First-principles data

* Pb2SnO4 [P42/mbc]: r2SCAN stiffness coefficient c11 64.5 GPa, stiffness coefficient c12 62.0 GPa, stiffness coefficient c13 32.9 GPa, stiffness coefficient c33 147 GPa, stiffness coefficient c44 19.3 GPa, stiffness coefficient c66 36.6 GPa
* AgBr4Cl [P-1]: HSE06 calculated Eg (direct) 2.34 eV, calculated SOC-corrected band gap 2.25 eV
* Sr2MnHfSe5 [Cmc2_1]: r2SCAN mean combined spin moment of each Mn atom and the polarization it induces 4.92 Bohr magnetons
* ScPt2Si3 [C2/m]: r2SCAN zz component of the Sc electric-field-gradient tensor in its principal axis system 0.96 ×10²¹ V/m², asymmetry parameter of the electric field gradient at Sc 0.61, magnitude of the Sc quadrupole coupling constant 5.10 MHz, maximum scandium nuclear quadrupole resonance (NQR) frequency 1.05 MHz
* Hf2AuP [R-3m]: r2SCAN (remark: metallic, and in good metals electrons carry most of the heat) Pugh ratio (K/G) 2.27, longitudinal sound velocity vL 4.24 km/s, S-wave velocity VS 2.23 km/s, Debye sound velocity vD 2.50 km/s, TD 277 K, theoretical minimum κL 0.67 W/mK
* CaYIr4 [F-43m]: r2SCAN calculated bandgap 0.00 eV
* Ca2TaPt4Ge3 [P-4m2]: r2SCAN Bader partial charge averaged over Ca sites 1.44 e, Bader partial charge averaged over Ta sites 1.40 e, Bader partial charge averaged over Pt sites -1.19 e, Bader partial charge averaged over Ge sites 0.16 e
* C8H8N2O [P-1]: r2SCAN+rVV10 me* at 23° from the (010) plane normal 1.4 m₀, CB effective mass me* at 21° from the a* direction 3.2 m₀, me* at 13° from c 7.9 m₀